When CH₃OH* + F* → CH₃O* + HF* over Ru(0001) at an F precoverage of 11.8 per nm² (1.02 nm² of surface per periodic cell) is calculated with RPBE//rev-vdW-DF2 (remark: an adsorbed state may be short-lived; only an estimate, as no saddle converged), the reverse barrier referenced to the products adsorbed separately is 1.20 eV.

We ran RPBE//rev-vdW-DF2 on SiH₃CH₃* → SiH₂CH₃* + H* on Ru/Si-terminated RuSi(110) (CsCl-type) with 14.4 Si per nm² already adsorbed (0.97 nm² of surface per periodic cell) (remark: the surface itself rearranges) and found that its reverse barrier referenced to the products adsorbed separately is 1.32 eV.

We ran RPBE//rev-vdW-DF2 on SiH₂Cl₂(ads) → SiH₂Cl(ads) + Cl(ads) on WSi₂(112) (tetragonal, Si termination, O precoverage 12.9 nm⁻²) (1.24 nm² of surface per periodic cell) (remark: the surface itself rearranges; the barrier may be too high, as the path starts above the reactants' lowest state; the layer rearranges into a higher form than its reference, and a lower one may exist; may include a further rebuilding of the surface) and found that its reverse barrier referenced to the products adsorbed separately is 2.86 eV.

We ran rev-vdW-DF2 on the reaction SiH2I2* → SiHI2* + H* on Si-terminated tetragonal MoSi2(112) precovered with 1.8 C6H6 per nm² (1.65 nm² cell) (remark: this method missed its lab check on clean surfaces' barriers; an adsorbed state may be short-lived) and found that its reverse barrier referenced to the products adsorbed separately is 1.23 eV.

We ran rev-vdW-DF2 on the reaction Si2H6* + Cl* → SiH3SiH2* + HCl* on Co/Si-terminated CoSi(100) precovered with 8.5 Cl per nm² (1.17 nm² cell) (remark: this method missed its lab check on clean surfaces' barriers; the surface itself rearranges; the layer rearranges into a higher form than its reference, and a lower one may exist) and found that its reverse barrier referenced to the products adsorbed separately is 1.39 eV.

When the reaction Al(CH3)3* → Al(CH3)2* + CH3* on Al-terminated RuAl(100) precovered with 3.1 (Cp) per nm² (1.61 nm² cell) is calculated with rev-vdW-DF2 (remark: this method missed its lab check on clean surfaces' barriers; an adsorbed state may be short-lived; the barrier may be far too high, as the path may not begin at the reactant's lowest pose), the reverse barrier referenced to the products adsorbed separately is 1.45 eV.

We ran optB88-vdW//rev-vdW-DF2 on the reaction AlH(CH3)2* → Al(CH3)2* + H* on Al/Ni-terminated NiAl(110) precovered with 2.4 dmap per nm² (1.64 nm² cell, dmap: 1-dimethylamino-2-propoxide) (remark: the same calculation in rev-vdW-DF2 missed its lab check on clean surfaces' barriers; the layer rearranges into a higher form than its reference, and a lower one may exist; the layer rearranges into a lower form than its reference; the layer has a lower arrangement that the search missed; only an estimate, as no saddle converged; the top lies below the separated reactants or products) and found that its reverse barrier referenced to the products adsorbed separately is -0.05 eV.

When the reaction cyclo[C(CHCH2)CHCHCHCH]* → cyclo[C(CCH2)CHCHCHCH]* + H* on Ni-terminated δ-Ni2Si(100) (axes b < a < c) precovered with 15.3 Si per nm² (1.05 nm² of surface per periodic cell) is calculated with RPBE//rev-vdW-DF2 (remark: the surface itself rearranges; the barrier may be too high, as the path starts above the reactants' lowest state), the reverse barrier referenced to the products adsorbed separately is 1.33 eV.

When the loss of one H atom from adsorbed NH₃ to the Rh(111) surface, leaving NH₂* and H*, at a fluorine precoverage of 11.9 atoms per nm² (1.01 nm² of surface per periodic cell) is calculated with optB88-vdW//rev-vdW-DF2 (remark: the same calculation in rev-vdW-DF2 missed its lab check on clean surfaces' barriers; the layer rearranges into a higher form than its reference, and a lower one may exist), the reverse barrier referenced to the products adsorbed separately is 0.43 eV.

When SiHCl₃* → SiHCl₂* + Cl* on Ni-precovered Ni/Si-terminated NiSi(111) (7.8 Ni/nm²) (1.16 nm² of surface per periodic cell) is calculated with rev-vdW-DF2 (remark: this method missed its lab check on clean surfaces' barriers; an adsorbed state may be short-lived; only an estimate, as no saddle converged), the reverse barrier referenced to the products adsorbed separately is 1.26 eV.

We ran RPBE//rev-vdW-DF2 on the reaction Si2H6* → 2 SiH3* on Si-terminated PtSi(011) (axes b < a < c) precovered with 3.8 CH3 per nm² (1.58 nm² of surface per periodic cell) and found that its reverse barrier referenced to the products adsorbed separately is 2.18 eV, its transition-state energy relative to the gas-phase reactant is 1.16 eV and its coverage-induced shift of the transition-state energy from its clean-surface value, both relative to the gas phase is 0.21 eV.

When the dissociation of CoH(PF₃)₄* into Co(PF₃)₄* and H* on the Si-terminated CoSi₂(111) surface precovered with 6.1 Si atoms/nm² (1.49 nm² of surface per periodic cell) is calculated with r²SCAN+rVV10//rev-vdW-DF2 (remark: the same calculation in rev-vdW-DF2 missed its lab check on clean surfaces' barriers; the surface itself rearranges; the barrier may be too low, as DFT didn't follow the whole path), the reverse barrier referenced to the products adsorbed separately is 2.12 eV.

We ran RPBE//rev-vdW-DF2 on the reaction SiH3Cl* → SiH3* + Cl* on Si-terminated Mo3Si(110) precovered with 7.4 Br per nm² (1.35 nm² cell) (remark: the layer rearranges into a higher form than its reference, and a lower one may exist; an adsorbed state may be short-lived) and found that its reverse barrier referenced to the products adsorbed separately is 0.01 eV.

We ran optB88-vdW//rev-vdW-DF2 on the reaction HCl* → Cl* + H* on Si-terminated MnP-type RhSi(011) (axes b < a < c) precovered with 15.2 F per nm² (1.58 nm² of surface per periodic cell) (remark: the same calculation in rev-vdW-DF2 missed its lab check on clean surfaces' barriers; the surface itself rearranges; the layer rearranges into a lower form than its reference; an adsorbed state may be short-lived; the layer has a lower arrangement that the search missed; may include a further rebuilding of the surface; the layer is metastable; only an estimate, as no saddle converged; a reactant or product has no intact minimum) and found that its reverse barrier referenced to the products adsorbed separately is 0.78 eV.

We ran RPBE//rev-vdW-DF2 on the reaction CH4* → CH3* + H* on Al-terminated γ-TiAl(110) precovered with 4.4 Al(CH3) per nm² (1.37 nm² cell) and found that its reverse barrier referenced to the products adsorbed separately is 1.16 eV, its transition-state energy relative to the gas-phase reactant is 2.25 eV and its coverage-induced shift of the transition-state energy from its clean-surface value, both relative to the gas phase is 0.44 eV.

When the reaction SiH₃Cl* → SiH₃* + Cl* on Si-terminated IrSi(011) (axes b < a < c) precovered with 5.1 F per nm² (1.57 nm² of surface per periodic cell) is calculated with rev-vdW-DF2 (remark: this method missed its lab check on clean surfaces' barriers), the reverse barrier referenced to the products adsorbed separately is 2.47 eV and the transition-state energy relative to the gas-phase reactant is 1.07 eV.

When adsorbed Si₃H₈ splitting into adsorbed SiH₃SiH₂ and adsorbed SiH₃ on the Si-terminated (10-12) facet of TaSi₂, precovered with 3.9 N(CH₃)₂ nm⁻² (1.53 nm² of surface per periodic cell) is calculated with rev-vdW-DF2 (remark: this method missed its lab check on clean surfaces' barriers; the surface itself rearranges; an adsorbed state may be short-lived; the layer rearranges into a higher form than its reference, and a lower one may exist; only an estimate, as no saddle converged), the reverse barrier referenced to the products adsorbed separately is 2.06 eV.

We ran optB88-vdW//rev-vdW-DF2 on SiH₂I₂* → SiH₂I* + I* over Si-terminated NbSi₂(10-12) in the presence of 7.8 CH₃ per nm² (1.53 nm² of surface per periodic cell) (remark: the same calculation in rev-vdW-DF2 missed its lab check on clean surfaces' barriers; the surface itself rearranges; an adsorbed state may be short-lived; the saddle has no imaginary mode on a rigid slab; the layer rearranges into a higher form than its reference, and a lower one may exist; may include a further rebuilding of the surface; an earlier saddle may be higher) and found that its reverse barrier referenced to the products adsorbed separately is 1.53 eV.